Calculated properties

With r2SCAN+rVV10, we obtain for AuPO₄ (C2/c) a D_calc of 6.00 g/cm³, a formation energy ΔEcp relative to the most competing phases of -116 meV atom⁻¹ and a cohesive energy Ec of 4.58 eV per atom.
Calculations on ZrGa₁₅Bi₈P₈ (C2) with r2SCAN+rVV10 yield a D_calc of 6.26 g/cm³, a formation energy ΔEcp relative to the most competing phases of 148 meV atom⁻¹ and a cohesive energy Ec of 3.31 eV per atom.
Calculations on NaBa₄B₃N₆ (Im-3m) with r²SCAN yield a D_calc of 4.62 g/cm³, a formation energy ΔEcp relative to the most competing phases of -39 meV atom⁻¹ and a cohesive energy Ec of 5.22 eV per atom. As measured, it has a density of 4.61 g/cm³ (cubic, calculated from X-ray cell).
Calculations on BaPtP (P213) with r²SCAN yield a D_calc of 8.52 g/cm³, a formation energy ΔEcp relative to the most competing phases of -141 meV atom⁻¹, a cohesive energy Ec of 4.95 eV per atom and a Fermi-level density of states of 0.31 per eV per atom.
Calculations on UMoO₅ (Pcca) with r2SCAN+U yield a D_calc of 7.04 g/cm³ and a formation energy ΔEcp relative to the most competing phases of -16 meV atom⁻¹.
Calculations on NdPdZn (P-62m) with r²SCAN yield a D_calc of 8.39 g/cm³, a formation energy ΔEcp relative to the most competing phases of 12 meV atom⁻¹ and a Fermi-level density of states of 0.63 per eV per atom.
Calculations on Ti₂VMo₂ (R-3m) with r²SCAN yield a D_calc of 7.29 g/cm³, a formation energy ΔEcp relative to the most competing phases of 40 meV atom⁻¹, a cohesive energy Ec of 5.11 eV per atom and a Fermi-level density of states of 1.10 per eV per atom.
Calculations on FePd₁₅Cu₄ (P4/mmm) with r²SCAN yield a D_calc of 11.15 g/cm³, a formation energy ΔEcp relative to the most competing phases of 16 meV atom⁻¹, a cohesive energy Ec of 4.17 eV per atom and a Fermi-level density of states of 0.97 per eV per atom.